First-principles data

We ran r2SCAN meta-GGA on tetragonal Ta₃Tc(102) surface (P4/mmm) and found that its work function φ is 4.7 eV.

We ran r2SCAN meta-GGA on orthorhombic Ta₃W₄B₂(110) surface (Cmmm) and found that its work function φ is 4.0 eV.

We ran r2SCAN meta-GGA on the (0001) surface of Sc2MgIr2Sb2 (R-3m) and found that its work function φ is 3.2 eV.

We ran r2SCAN meta-GGA on monoclinic GdAlNb₂O₆(102̄) surface (C2) and found that its work function φ is 3.8 eV.

When the (2-1-11) surface of Zr2O (P-31m) is calculated with r2SCAN meta-GGA, the work function φ is 3.6 eV.

We ran r2SCAN meta-GGA on the (103) surface of alpha-ThSi2-type LaSi2 (I41/amd) and found that its work function φ is 4.0 eV.

We ran r2SCAN meta-GGA on monoclinic Zr₂Al₅Si(111) surface (C2/m) and found that its work function φ is 4.0 eV.

When tetragonal Fe₂Co(105) surface (I4/mmm) is calculated with r2SCAN meta-GGA, the work function φ is 4.4 eV.

We ran r2SCAN meta-GGA on cubic perovskite SrNbO₃(211) surface (Pm3̄m) and found that its work function φ is 2.9 eV.

When trigonal Mn₃Ni₂Zn(101̄0) surface (P3̄m1) is calculated with r2SCAN meta-GGA, the work function φ is 3.9 eV.

When orthorhombic Rb₃Te(010) surface (Pnma) is calculated with r2SCAN meta-GGA, the work function φ is 2.1 eV.

We ran r2SCAN meta-GGA on orthorhombic YNiAl₂(170) surface (Cmcm) (ISPIN = 1) and found that its work function φ is 3.2 eV.

We ran r2SCAN meta-GGA on tetragonal BaAl₂Ge₂(001) surface (I4/mmm) and found that its work function φ is 1.4 eV.

We ran r2SCAN meta-GGA on tetragonal CoNi₂Ga₇(321) surface (I4/mmm) (ISPIN = 1) and found that its work function φ is 4.3 eV.

When cubic Ca₂InGa(110) surface (Fm3̄m) is calculated with GGA-PBEsol, the work function φ is 3.2 eV.

When tetragonal Rb₂Zn₂As₂Br(103) surface (I4/mmm) is calculated with r2SCAN meta-GGA, the work function φ is 2.2 eV.